Computed values

| Formula | Symmetry | Case | Method | Volume [Å³ per atom] |
|---|---|---|---|---|
| magnesium hafnium oxide (Mg₃HfO₅) | C2/m, monoclinic | spin-unpolarized | r2SCAN | 11.2 |
| iridium tungsten oxide (Ir₂WO₇) | P1̄, triclinic | - | r2SCAN+rVV10 | 10.9 |
| Y2Cu5Bi | P21/m | - | r2SCAN | 18.6 |
| RuIr2O7 | Cc | - | r2SCAN+rVV10 | 10.5 |
| gallium carbide (Ga₃C) | C2, monoclinic | - | r2SCAN | 16.7 |
| molybdenum silver silicide (Mo₃Ag₂Si₅) | P4/nmm, tetragonal | - | r2SCAN | 14.3 |
| Bi1 Mn1 Po2 V2 | P3̄m1, trigonal | - | r2SCAN+rVV10 | 24.8 |
| lanthanum bismuth ruthenium oxide (LaBiRuO₅) | P4/nmm, tetragonal | - | r2SCAN+rVV10 | 17.3 |
| zinc manganese selenide (ZnMnSe₂) | Pmn2₁, orthorhombic | - | HSE06 | 24.5 |
| AlHf3N5 | Pnma | - | r2SCAN | 12.4 |
| C2 N2 Ru1 S2 | C2/m, monoclinic | - | r2SCAN+rVV10 | 15.2 |
| magnesium beryllium nitride (MgBe₅N₄) | R3m, rhombohedral | - | r2SCAN | 7.2 |
| zinc iron gold selenide (ZnFeAuSe₃) | P2₁2₁2, orthorhombic | - | r2SCAN+rVV10 | 22.7 |
| Be1 Ge2 P2 | P4̄m2, tetragonal | - | r2SCAN+rVV10 | 18.4 |
| As1 Fe1 O6 Y1 | P1̄, triclinic | - | r2SCAN+U+rVV10 | 11.7 |
| nickel manganese oxide (Ni₂Mn₃O₈) | P4₃2₁2, tetragonal | - | r2SCAN | 10.3 |